{"compound": "Hf0.5Zr0.5O2, polar orthorhombic phase (Pca21)", "system": "in-plane lattice fixed to the polar phase's (111) plane at +2% biaxial strain, most stable orientation of this phase, one Hf16Zr16O64 special quasirandom structure", "method": "PBEsol", "remark": "not checked against measurements", "computed band-gap energy [eV]": 3.98}
{"compound": "wurtzite Zn0.67Mg0.33O with 2.08% of the anions replaced by Se", "system": "fully relaxed, single Zn32Mg16O47Se SQS", "method": "HSE06", "remark": "this method missed its lab check", "computed band-gap energy (counting any defect levels) [eV]": 2.82}
{"compound": "(001)-oriented anatase TiO2/SiO2 superlattice", "system": "3 cation planes alternating with 1, C2 cell under zero external stress", "method": "DD-PBE0 on r2SCAN+rVV10 geometries", "remark": "not checked against measurements", "computed band-gap energy [eV]": 3.69}
{"compound": "P42/nmc tetragonal HfO2 containing 6.25% cerium on the metal sites", "system": "in-plane lattice fixed to the polar phase's (111) plane at +3% biaxial strain, most stable orientation of this phase, one Hf30Ce2O64 special quasirandom structure", "method": "r²SCAN", "remark": "not checked against measurements; the tetragonal cell is distorted, and is tetragonal only on average", "computed band-gap energy (counting any defect levels) [eV]": 2.37}
{"compound": "wurtzite AlN with 2.08% Mg on the cation sublattice and 2.08% O on the anion sublattice", "system": "zero stress, single Al47MgN47O SQS, lowest-energy unconstrained switching path found, 48 f.u. reversed", "method": "HSE06 on r2SCAN+rVV10 geometries", "computed band-gap energy (at the transition state) [eV]": 4.84}
{"compound": "La-doped wurtzite AlN with La on 4.17% of cation sites", "system": "fully relaxed, single Al46La2N48 SQS", "method": "HSE06", "remark": "this method missed its lab check", "computed band-gap energy (counting any defect levels) [eV]": 4.79}
{"compound": "V,N-codoped polar orthorhombic HfO2 (Pca2₁) with V on 12.5% of cation sites and N on 6.25% of anion sites", "system": "zero stress, single Hf28V4O60N4 SQS, lowest-energy unconstrained switching path found, 32 f.u. reversed", "method": "HSE06 on r2SCAN+rVV10 geometries", "computed band-gap energy (at the transition state) [eV]": 3.30}
{"compound": "orthorhombic ScGdO3", "method": "DD-PBE0 on r2SCAN+rVV10 geometries", "remark": "4f levels left out", "computed band-gap energy [eV]": 6.63}
{"compound": "(Ta, N) co-doped rutile TiO2 with 1 Ta replacing Ti and 1 N replacing O in 8 formula units", "system": "stress-free Cm structure, most stable atomic arrangement found", "method": "DD-PBE0 on r2SCAN+rVV10 geometries", "remark": "not checked against measurements", "computed band-gap energy [eV]": 2.88}
{"compound": "monoclinic ZrO2, space group P21/c, with Si on 6.25% and Ti on 6.25% of cation sites", "system": "fully relaxed, single Zr28Si2Ti2O64 SQS", "method": "LDA", "remark": "not checked against measurements; the monoclinic phase is strongly distorted", "computed band-gap energy (counting any defect levels) [eV]": 3.09}
{"compound": "scandium-doped HfO2 in the polar Pca2_1 phase, Sc on 12.5% of cation sites with compensating V_O on 3.12% of O sites", "system": "zero stress, single Hf28Sc4O62 SQS, lowest-energy unconstrained switching path found, 32 f.u. reversed", "method": "HSE06 on r2SCAN+rVV10 geometries", "computed band-gap energy (at the transition state) [eV]": 5.92}
{"compound": "180° domain boundary on (11-20) in wurtzite AlN", "system": "armchair inversion domain wall, biaxial strain of -3% normal to the polar axis", "method": "r2SCAN+rVV10", "remark": "not checked against measurements; small changes of the gap are unreliable", "computed band-gap energy (of a single domain, on the supercell's k-mesh) [eV]": 5.31, "computed band-gap energy (with the walls, on the supercell's k-mesh) [eV]": 5.34, "ΔEv (relative to single domain) [eV]": -0.04, "change in conduction band minimum from the single-domain value [eV]": -0.01}
{"compound": "perovskite phase of CaZrO3", "system": "(111)-oriented film under -2% biaxial strain, space group P21/c", "method": "LDA", "remark": "not checked against measurements", "computed band-gap energy [eV]": 3.97}
{"compound": "bilayer of GaSe-type In2SSe (S-In-In-Se from the bottom) on InSe in AbbA CaaC stacking", "system": "bottom-up stacking notation, uppercase anions, strained into a commensurate 1×1 cell", "method": "rev-vdW-DF2", "remark": "not checked against measurements", "computed band-gap energy [eV]": 1.00}
{"compound": "tetragonal (P42/nmc) ZrO2 with Si on 6.25% of the cation sites, with the dopants filling adjacent cation planes in turn, normal to the polar phase's b axis", "system": "stress-free, Zr30Si2O64 cell", "method": "HSE06 on r2SCAN+rVV10 geometries", "remark": "not checked against measurements", "computed band-gap energy (counting any defect levels) [eV]": 5.79}
{"compound": "polar orthorhombic (Pca21) ZrO2 with Tm on 12.5% of the cation sites and compensating vacancies on 3.12% of the O sites", "system": "stress-free, one quasi-random Zr28Tm4O62 cell", "method": "HSE06", "remark": "not checked against measurements; the polar phase is strongly distorted; 4f levels left out", "computed band-gap energy (counting any defect levels) [eV]": 5.19}
{"compound": "180° domain wall on the (010) plane of Pca2_1 Hf0.5Zr0.5O2", "system": "with the tetragonal pattern reversed and the polar layers in register, which is locally Pbca, cations ordered in planes that alternate along c, at +1% biaxial strain across the polar axis", "method": "r2SCAN+rVV10", "remark": "not checked against measurements", "computed band-gap energy (of a single domain, on the supercell's k-mesh) [eV]": 4.50, "computed band-gap energy (with the walls, on the supercell's k-mesh) [eV]": 4.43, "ΔEv (relative to single domain) [eV]": -0.01, "change in conduction band minimum from the single-domain value [eV]": -0.07}
{"compound": "barium-doped ZrO2 in the polar Pca2_1 phase, Ba on 3.12% of cation sites with compensating V_O on 1.56% of O sites", "system": "film orientation (001), -1% biaxial strain, Zr31BaO63 simulation cell, one quasi-random structure", "method": "r2SCAN+rVV10", "remark": "not checked against measurements", "computed band-gap energy (counting any defect levels) [eV]": 4.25}
{"compound": "Ca-doped tetragonal (P42/nmc) Hf0.5Zr0.5O2 with Ca on 6.25% of cation sites and compensating vacancies on 3.12% of O sites", "system": "in-plane lattice fixed to the polar phase's (001) plane at +2% biaxial strain, most stable orientation of this phase, one Hf15Zr15Ca2O62 special quasirandom structure", "method": "r²SCAN", "remark": "not checked against measurements; the tetragonal cell is distorted, and is tetragonal only on average", "computed band-gap energy (counting any defect levels) [eV]": 4.53}
{"compound": "magnesium-doped HfO2 in the polar Pca2_1 phase, Mg on 3.12% of cation sites with compensating V_O on 1.56% of O sites", "system": "film orientation (001), +3% biaxial strain, Hf31MgO63 simulation cell, one quasi-random structure", "method": "HSE06 on r2SCAN+rVV10 geometries", "remark": "not checked against measurements", "computed band-gap energy (counting any defect levels) [eV]": 5.38}
{"compound": "P42/nmc-phase ZrO2 with 12.5% Al and 6.25% Ti cation substitution, compensated by vacancies on 3.12% of the O sites", "system": "fully relaxed, single Zr26Al4Ti2O62 SQS", "method": "r2SCAN+rVV10", "remark": "not checked against measurements", "computed band-gap energy (counting any defect levels) [eV]": 3.55}
{"compound": "monoclinic HfO2, space group P21/c, with La on 6.25% and Mo on 3.12% of cation sites", "system": "fully relaxed, single Hf29La2MoO64 SQS", "method": "HSE06 on r2SCAN+rVV10 geometries", "remark": "not checked against measurements", "computed band-gap energy (counting any defect levels) [eV]": 3.09}
{"compound": "Mg-doped wurtzite ZnO with Mg on 16.7% of cation sites", "system": "(0001)-oriented film at +2% biaxial strain, single Zn40Mg8O48 special quasirandom structure, lowest unconstrained polarization-switching path found for 48 formula units", "method": "HSE06 on r2SCAN+rVV10 geometries", "computed band-gap energy (at the transition state) [eV]": 2.98}
{"compound": "B-doped wurtzite GaN with B on 12.5% of cation sites", "system": "fully relaxed, single Ga42B6N48 SQS", "method": "r²SCAN", "remark": "the same calculation in HSE06 missed its lab check", "computed band-gap energy (counting any defect levels) [eV]": 2.68}